DFT results

monoclinic AsBi2SbSe2Te4 [Pm] was studied in r2SCAN0 (remark: doubtful: it includes the strain energy of another functional's geometry), where its formation energy referenced to the P2/m phases of BiSbSeTe2 and BiAsSeTe2 equals -1.450 meV/atom.